DFT results

crystal; space group; theory; remark; spin-spiral twist rate q [° per nm]; spin-spiral wavelength λ [angstrom]; departure from collinearity between the closest mutually rotated neighbouring moments in the spiral [°]
rhombohedral MnNaP; #166; DFT (r2SCAN); with a gain too small to trust; 108; 33; 23